DFT results

1. aluminium nitride, Hf$_{\mathrm{Al}}$–Ge$_{\mathrm{Al}}$ center, charge -1, spin 1/2, about Cs symmetry, nucleus: Al with 4 N at 1.87 to 1.90 Å, 3.01 Å from the atom with the most spin, mean of 2 alike: r²SCAN on HSE06 geometries e²qQ/h of ²⁷Al -2.92 MHz, integrated spin magnetization in the atom's Voronoi volume 0.032 electrons
2. α-aluminium oxide (#167), Zr$_{\mathrm{Al}}$–Si$_{\mathrm{Al}}$ center, charge +1, spin 1/2, about C1 symmetry, nucleus: Al with 6 O at 1.83 to 2.03 Å, 3.53 Å from the atom with the most spin: DFT-HSE06 (remark: this charge is never the stable one) e²qQ/h of ²⁷Al -7.22 MHz, EFG asymmetry parameter η 0.32, integrated spin magnetization in the atom's Voronoi volume 0.005 electrons, site-projected net spin of s character (PAW sphere) 0.003 electrons, local p-channel spin population (PAW-sphere projection) 0.002 electrons, d-orbital spin population in the atom's PAW sphere 0.001 electrons